Calculated properties

With PBEsol ΔSCF on r2SCAN+rVV10 geometries, we obtain for a C atom (in C2H5; bonded to 3 H and C; one of 2 alike) of the adsorbed product of the step ZnEt* → Zn* + Et* (earlier: ZnEt2 dissociates at its bond to Et) on pristine Al(111) (coverage 0.91 per nm²) (remark: not checked against measurements; the product may have lower forms) a C 1s core-level shift vs. C bonded to 3 H and C in gaseous DEZ (adsorbate-free surface work function added) of -1.79 eV. Calculations on the hydrogen-sulfur pair (Hᵢ–S_P) in InP (in its lowest form at each charge) with HSE06 (remark: the pair may not be bound) yield a lowest eigenvalue of the elastic dipole tensor in charge state +2, with the Fermi level at the VBM (positive for lattice expansion) of 6.6 eV, an intermediate principal value of the elastic dipole tensor (positive = expansive) for charge state +2, Fermi level at the VBM of 7.0 eV and a largest principal elastic dipole component, q = +2, Fermi level referenced to and set at the VBM (positive sign for lattice dilation) of 10.1 eV. With r2SCAN on r2SCAN+rVV10 geometries, we obtain for an O atom (in a molecule with no bond to the surface; bonded to H and C; donating an H bond to O) of intact adsorbed CF3COOH on dimerized Si(100) (2×1) fully covered by OH/H pairs, one per dimer, with the OH groups in line along one side of the row (coverage 0.85 per nm²) (remark: the surface is metastable, as it has a lower form; at best metastable, as a reacted form is lower) a Bader charge on O in the ground state of -1.24 e. With HSE06, we obtain for the oxygen vacancy with added hydrogen near the interface between GeO₂ and (001) germanium (0.4 Å into the amorphous GeO2 from interface 1) (remark: one site in one model; the passivant doesn't stay bonded at the defect) a total spin magnetic moment (q = +3) of 0.00 μ_B, a length of the shortest bond formed by the H atom, with O, charge state +3 of 0.981 angstrom and an IAO charge of the H atom, charge state +3 of 0.40 e. With ωB97X-D3(BJ), we obtain for the exchange reaction HfI₄(g) + SiH₂Cl₂(g) → HfHI₃(g) + SiHCl₂I(g) a Hf-H bond length in the first product (bond formed by the reaction) of 1.82 angstrom, a Mayer bond order between the newly bonded Hf and H atoms in the first product of 0.99, a charge on Hf in the first product from Hirshfeld population analysis of 0.46 e, a distance between the newly bonded Si and I atoms in the second product of 2.40 angstrom, a Mayer bond order of the second product's new silicon–iodine bond of 1.21 and a Hirshfeld charge on Si in the second product of 0.30 e. With PBEsol ΔSCF on r2SCAN+rVV10 geometries, we obtain for a C atom (in a molecule with no bond to the surface; bonded to 3 C and Ru; one of 3 alike) of intact adsorbed (2,4-dimethylpentadienyl)(ethylcyclopentadienyl)ruthenium on Si₃N₄(0001) (β phase, NH₂: 6.0 nm⁻², NH: 6.0 nm⁻²) (coverage 0.67 per nm²) (remark: its lab check passed, but had no case like this) a C 1s binding energy (referenced to the vacuum level of the adsorbate-free surface, calibrated to one measured line) of 289.76 eV. With HSE06 ΔSCF on r2SCAN geometries, we obtain for a Zn atom (neighbours O at 1.99, 2.00 and 2.06 Å; H at 1.62 Å; nearest metal In at 3.13 Å; 1.62 Å from the defect) at an O vacancy holding one H (charge +1; as H on metal; the missing O was bonded to 2 In and 1 Zn; nearest metals Zn at 1.9 Å, In at 2.2 Å, In at 2.6 Å, Zn at 2.7 Å and In at 3.3 Å) in amorphous In-Zn oxide (In:Zn = 5:1) (remark: not checked against measurements; a learned potential made the glass; includes a lasting rearrangement of the glass; without the cell's charged background, about 0.2 eV higher per unit of positive charge) a ΔBE(Zn 2p) relative to the Zn mean in the defect-free film of 0.35 eV. Calculations on the Ru-O pair (Ru on Ir's site and O off-centre on a vacant Ir site) in Ir (Fm-3m) (108-site supercell, 1.97 Å apart, on lattice sites 2.72 Å apart, sharing 2 host neighbours, O beside 2 Ir) with RPBE on rescaled r2SCAN geometries (remark: the same calculation in r2SCAN missed its lab check on indium's pairs in Cu and Ag; may include binding to the vacancy beside O) yield a pair binding energy (positive when binding is favorable) of 0.217 eV. Calculations on Mg on Al's site next to a vacancy of O in theta-Al2O3 (C2/m) (charge 0, spin 1/2, on the O site with 3 Al at a mean 1.83 Å and the Al site with 6 O at a mean 1.93 Å, about C1 symmetry, nucleus: Mg with 5 O at 1.95 to 2.10 Å, part of the defect, 3.33 Å from the atom with the most spin) with PBEsol on HSE06 geometries (remark: this charge is never the stable one; the isotropic part lacks core polarization) yield an isotropic HFCC of magnesium-25 of -8.34 MHz and an axial component b of the ²⁵Mg hyperfine tensor (A_∥ = A_iso + 2b) of -1.08 MHz. Calculations on the dissociation of adsorbed CH₃OH to adsorbed CH₂OH and H on Ru(101̄5) with 1.8 preadsorbed acetylacetonate ligands per nm² (1.69 nm² cell, acac: acetylacetonate) with harmonic transition-state theory on r2SCAN+rVV10//rev-vdW-DF2 (remark: the same calculation in rev-vdW-DF2 missed its lab check on clean surfaces' barriers) yield a log₁₀ of the forward rate constant k_f (s⁻¹) at 200 °C of 4.8, a log₁₀ of the forward rate constant k_f (s⁻¹) at 300 °C of 6.1, a log₁₀ of the forward rate constant k_f (s⁻¹) at 400 °C of 7.1 and a log10 of the backward rate constant in site⁻¹ s⁻¹ at 300 °C and unit coverages of 4.5. Calculations on the band of the symmetric C-H stretch of CH3 bonded to Si (3 modes per cell) at the reacting site after the step O-H* + SiMe3(NMe2) → O-SiMe3* + HNMe2 on amorphous InGaZnO₄ surface carrying 6.9 × 10¹⁴ OH/cm² (1.2 nm² cell) with r2SCAN+rVV10 (remark: one small patch, and a learned potential made the glass; the product may have lower forms) yield a mean internuclear distance r of the bonds taking part in the stretch of 1.096 angstrom and an interatomic force constant along the bond axis, from the Cartesian Hessian of 29.7 eV/Å². Calculations on CH₃ on C₆H₆-precovered Mo(321) (1.2 C₆H₆/nm²) (1.67 nm² cell) with r2SCAN+rVV10//rev-vdW-DF2 (remark: the same calculation in rev-vdW-DF2 missed its lab check on clean surfaces; the clean surface's cell may differ in width) yield an adsorption energy penalty vs. the clean surface (positive = weaker binding) of 0.06 eV.